GGA-PBEsol run on Sr2ZrSnO6 [I4/m] (remark: doubtful: it includes the strain energy of another functional's geometry) finished: relative energy E_rel (reference: Amm2 structure) = -46.17 meV/atom
DFT-LDA run on BaSrZr2O6 [Amm2], started as Cm (remark: doubtful: it includes the strain energy of another functional's geometry) finished: relative energy E_rel (reference: Amm2 structure) = 0.01 meV/atom
r²SCAN run on cubic BaO3Ti finished: relative energy E_rel (reference: Amm2 structure) = 5.21 meV/atom
r²SCAN run on tausonite (O3SrTi) (remark: doubtful: it includes the strain energy of another functional's geometry) finished: relative energy E_rel (reference: Amm2 structure) = -0.23 meV/atom